- YI3, two-dimensional structure: PBEsol electron affinity 3.83 eV